Co3Cr4(PO4)6 (P-1, triclinic) / r²SCAN+U and HSE06 / max. polar LO freq.: 1273 cm⁻¹
MgGa2Te4 (I-4, tetragonal) / r²SCAN and r²SCAN+rVV10 / max. polar LO freq.: 272 cm⁻¹
Ag2MgGeS4 (Pmn2_1, orthorhombic) / r2SCAN / max. polar LO freq.: 417 cm⁻¹
AgAs3O8 (C2/m) / r2SCAN / max. polar LO freq.: 970 cm⁻¹
alpha-quartz SiO2 (P3221) / r2SCAN / max. polar LO freq.: 1243 cm⁻¹
K3PtH5 (P4/mbm, tetragonal) / r2SCAN / max. polar LO freq.: 1779 cm⁻¹
ZnCo2O4 (Fd-3m, cubic) / r²SCAN+U / max. polar LO freq.: 724 cm⁻¹
MgCdTe2 (P3m1, trigonal) / r²SCAN and r²SCAN+rVV10 / max. polar LO freq.: 277 cm⁻¹
SrYAgSe3 (Cmcm, orthorhombic) / r²SCAN and r²SCAN+rVV10 / max. polar LO freq.: 221 cm⁻¹
gamma-CaP2O6 (Cc) / r2SCAN / max. polar LO freq.: 1330 cm⁻¹
CoC4O4·4H2O (C2/c, monoclinic) / r²SCAN+U+rVV10 and HSE06 / max. polar LO freq.: 3695 cm⁻¹
CaSO4 (P6422) / r2SCAN / max. polar LO freq.: 1231 cm⁻¹